At the r2SCAN+SOC level, hcp zinc (remark: doubtful) shows a N(E) within ~0.2 eV of EF of 0.172 states/eV per atom.

At the PBE+D3(BJ) level, trigonal NbWS₂Se₂ (P3m1) shows an average volume per atom of 19.3 A^3/atom.

According to PBEsol, orthorhombic MnFe₂Co₂Ni₇ (Amm2) (-1.2% (001) biaxial strain) has an average volume per atom of 10.5 A^3/atom.

According to PBE, tetragonal potassium hexabromostannate (ε_[100] = +1%, uniaxial) has an elastic strain energy of 0.074 meV per atom and a σ_uniaxial (tensile > 0) of 0.090 GPa.